Calculated properties

Compound & Symmetry & System & Functional & Theoretical VBM–CBM gap [eV] \\
\hline
YGaGe & P2/m, No. 10 & 1/1 superlattice & vdW-DF-cx & 0.0 \\